Calculated properties

Crystal  Symmetry  Method  Result
C24H27N3O8SZn  P1  r2SCAN+rVV10  hole effective mass along a direction 27° from [1−10] 8.8 m_0; effective mass of holes at 18° to the ab-plane normal 18 m_0; hole effective mass along a direction 18° from [110] 23 m_0
HgNa4Tl3  #115  DFT (r2SCAN)  unscreened Drude plasma energy 3.43 eV; smallest eigenvalue of the unscreened plasma frequency tensor 3.12 eV; lowest plasmon energy 9.43 eV; plasmonic FOM (−Re ε/Im ε) at 633 nm 0.55; fraction of incident sunlight absorbed by an opaque specimen 36 %; daylight transmittance of a 10 nm film 20 %